Formula & Space group & Case & Method & Theoretical band gap [eV] \\
\hline
GeS & - & atomically thin sheet & LAK & 2.09 \\
rhombohedral AuPd & R-3m, #166 & (11-20) surface plane, 7.1 Å slab & DFT (PBEsol) & 0.00 \\